Calculated properties

Calculations on NiCu<sub>5</sub>In<sub>2</sub> (P4/mmm, tetragonal) with r²SCAN yield a mean Bader basin volume V<sub>Bader</sub> of Ni of 13.0 Å³, a mean Bader basin volume V<sub>Bader</sub> of Cu of 12.8 Å³ and a mean Bader basin volume V<sub>Bader</sub> of In of 15.7 Å³.

With r2SCAN+U, we obtain for Mg2SnVO6 (P1) a mean Bader basin volume V<sub>Bader</sub> of Mg of 4.6 Å³, a mean Bader basin volume V<sub>Bader</sub> of Sn of 10.1 Å³, a mean Bader basin volume V<sub>Bader</sub> of V of 7.0 Å³ and a mean Bader basin volume V<sub>Bader</sub> of O of 13.1 Å³.

With r²SCAN, we obtain for HfTi<sub>4</sub>Bi<sub>4</sub> (I4/m, tetragonal) a mean Bader basin volume V<sub>Bader</sub> of Hf of 19.4 Å³, a mean Bader basin volume V<sub>Bader</sub> of Ti of 13.7 Å³ and a mean Bader basin volume V<sub>Bader</sub> of Bi of 36.3 Å³.

Calculations on K<sub>2</sub>NaTlF<sub>6</sub> (Fm-3m, cubic) with r²SCAN yield a mean Bader basin volume V<sub>Bader</sub> of K of 21.1 Å³, a mean Bader basin volume V<sub>Bader</sub> of Na of 7.3 Å³, a mean Bader basin volume V<sub>Bader</sub> of Tl of 14.4 Å³ and a mean Bader basin volume V<sub>Bader</sub> of F of 16.8 Å³.

Calculations on TiW<sub>4</sub>Si<sub>10</sub> (I4/mmm, tetragonal) with r²SCAN yield a mean Bader basin volume V<sub>Bader</sub> of Ti of 9.6 Å³, a mean Bader basin volume V<sub>Bader</sub> of W of 15.2 Å³ and a mean Bader basin volume V<sub>Bader</sub> of Si of 13.2 Å³.

With r2SCAN+rVV10, we obtain for DyAgTe<sub>2</sub> (P-42<sub>1</sub>m, tetragonal) a mean Bader basin volume V<sub>Bader</sub> of Ag of 23.1 Å³, a mean Bader basin volume V<sub>Bader</sub> of Dy of 17.4 Å³ and a mean Bader basin volume V<sub>Bader</sub> of Te of 37.8 Å³.

Calculations on TiZnSn (Cmmm, orthorhombic) with r²SCAN yield a mean Bader basin volume V<sub>Bader</sub> of Ti of 12.3 Å³, a mean Bader basin volume V<sub>Bader</sub> of Zn of 16.2 Å³ and a mean Bader basin volume V<sub>Bader</sub> of Sn of 24.2 Å³.

Calculations on La<sub>4</sub>ZnIn<sub>3</sub> (P4/mmm, tetragonal) with r²SCAN yield a mean Bader basin volume V<sub>Bader</sub> of La of 26.2 Å³, a mean Bader basin volume V<sub>Bader</sub> of Zn of 27.0 Å³ and a mean Bader basin volume V<sub>Bader</sub> of In of 35.7 Å³.

With r²SCAN, we obtain for Ba<sub>3</sub>Ga<sub>3</sub>Ge<sub>2</sub> (Cmcm, orthorhombic) a mean Bader basin volume V<sub>Bader</sub> of Ba of 29.9 Å³, a mean Bader basin volume V<sub>Bader</sub> of Ga of 28.2 Å³ and a mean Bader basin volume V<sub>Bader</sub> of Ge of 30.8 Å³.

Calculations on CuAgZn (Imm2, orthorhombic) with r²SCAN yield a mean Bader basin volume V<sub>Bader</sub> of Cu of 12.7 Å³, a mean Bader basin volume V<sub>Bader</sub> of Ag of 17.0 Å³ and a mean Bader basin volume V<sub>Bader</sub> of Zn of 12.5 Å³.

Calculations on monoclinic KLi₂UBr₆ (No. 15) with r2SCAN+U yield a mean Bader basin volume V<sub>Bader</sub> of K of 22.2 Å³, a mean Bader basin volume V<sub>Bader</sub> of Li of 4.0 Å³, a mean Bader basin volume V<sub>Bader</sub> of U of 23.2 Å³ and a mean Bader basin volume V<sub>Bader</sub> of Br of 45.5 Å³.

Calculations on LaPd2Pt (P4/mmm) with r²SCAN yield a mean Bader basin volume V<sub>Bader</sub> of La of 17.6 Å³, a mean Bader basin volume V<sub>Bader</sub> of Pd of 17.9 Å³ and a mean Bader basin volume V<sub>Bader</sub> of Pt of 21.1 Å³.

Calculations on Ba<sub>3</sub>Sb<sub>2</sub>Se<sub>7</sub> (C2/c, monoclinic) with r2SCAN+rVV10 yield a mean Bader basin volume V<sub>Bader</sub> of Ba of 27.1 Å³, a mean Bader basin volume V<sub>Bader</sub> of Sb of 29.3 Å³ and a mean Bader basin volume V<sub>Bader</sub> of Se of 34.8 Å³.

With r²SCAN, we obtain for Cs<sub>4</sub>NaHf<sub>3</sub>H<sub>2</sub>F<sub>19</sub> (P2<sub>1</sub>/m, monoclinic) a mean Bader basin volume V<sub>Bader</sub> of Cs of 36.0 Å³, a mean Bader basin volume V<sub>Bader</sub> of Na of 7.8 Å³, a mean Bader basin volume V<sub>Bader</sub> of Hf of 9.4 Å³, a mean Bader basin volume V<sub>Bader</sub> of H of 0.9 Å³ and a mean Bader basin volume V<sub>Bader</sub> of F of 15.9 Å³.

Calculations on C12H14CaN8 (P21/c) with r2SCAN+rVV10 yield a mean Bader basin volume V<sub>Bader</sub> of Ca of 12.6 Å³, a mean Bader basin volume V<sub>Bader</sub> of C of 10.4 Å³, a mean Bader basin volume V<sub>Bader</sub> of N of 15.7 Å³ and a mean Bader basin volume V<sub>Bader</sub> of H of 6.1 Å³.

With r²SCAN, we obtain for La<sub>3</sub>Pd<sub>7</sub>Ge<sub>2</sub> (I4/mmm, tetragonal) a mean Bader basin volume V<sub>Bader</sub> of La of 20.6 Å³, a mean Bader basin volume V<sub>Bader</sub> of Pd of 21.0 Å³ and a mean Bader basin volume V<sub>Bader</sub> of Ge of 16.8 Å³.

Calculations on HfNi<sub>2</sub>Cu (I4/mmm, tetragonal) with r²SCAN yield a mean Bader basin volume V<sub>Bader</sub> of Hf of 12.4 Å³, a mean Bader basin volume V<sub>Bader</sub> of Ni of 13.4 Å³ and a mean Bader basin volume V<sub>Bader</sub> of Cu of 12.8 Å³.

Calculations on Ta<sub>2</sub>PdSe<sub>6</sub> (C2/m, monoclinic) with r2SCAN+rVV10 yield a mean Bader basin volume V<sub>Bader</sub> of Pd of 18.6 Å³, a mean Bader basin volume V<sub>Bader</sub> of Ta of 13.1 Å³ and a mean Bader basin volume V<sub>Bader</sub> of Se of 26.0 Å³.

Calculations on Nb<sub>2</sub>Pd<sub>5</sub>Pt<sub>5</sub> (C2/m, monoclinic) with r²SCAN yield a mean Bader basin volume V<sub>Bader</sub> of Nb of 11.8 Å³, a mean Bader basin volume V<sub>Bader</sub> of Pd of 14.9 Å³ and a mean Bader basin volume V<sub>Bader</sub> of Pt of 17.2 Å³.

With r²SCAN, we obtain for Sc2Ru5GaB2 (P4/mbm) a mean Bader basin volume V<sub>Bader</sub> of Sc of 9.7 Å³, a mean Bader basin volume V<sub>Bader</sub> of Ru of 16.7 Å³, a mean Bader basin volume V<sub>Bader</sub> of Ga of 12.3 Å³ and a mean Bader basin volume V<sub>Bader</sub> of B of 7.8 Å³.

With r²SCAN, we obtain for HfNb4Sb4 (I4/m) a mean Bader basin volume V<sub>Bader</sub> of Hf of 16.1 Å³, a mean Bader basin volume V<sub>Bader</sub> of Nb of 17.4 Å³ and a mean Bader basin volume V<sub>Bader</sub> of Sb of 27.7 Å³.

With r²SCAN, we obtain for HfNbGe2Sb2 (P4mm) a mean Bader basin volume V<sub>Bader</sub> of Hf of 14.5 Å³, a mean Bader basin volume V<sub>Bader</sub> of Nb of 15.4 Å³, a mean Bader basin volume V<sub>Bader</sub> of Ge of 19.0 Å³ and a mean Bader basin volume V<sub>Bader</sub> of Sb of 25.8 Å³.

Calculations on LaSc<sub>5</sub>In<sub>6</sub> (Immm, orthorhombic) with r²SCAN yield a mean Bader basin volume V<sub>Bader</sub> of La of 24.4 Å³, a mean Bader basin volume V<sub>Bader</sub> of Sc of 13.9 Å³ and a mean Bader basin volume V<sub>Bader</sub> of In of 31.9 Å³.

Calculations on C<sub>10</sub>H<sub>13</sub>NO<sub>5</sub> (P-1, triclinic) with r2SCAN+rVV10 yield a mean Bader basin volume V<sub>Bader</sub> of C of 9.7 Å³, a mean Bader basin volume V<sub>Bader</sub> of H of 3.8 Å³, a mean Bader basin volume V<sub>Bader</sub> of O of 18.2 Å³ and a mean Bader basin volume V<sub>Bader</sub> of N of 12.5 Å³.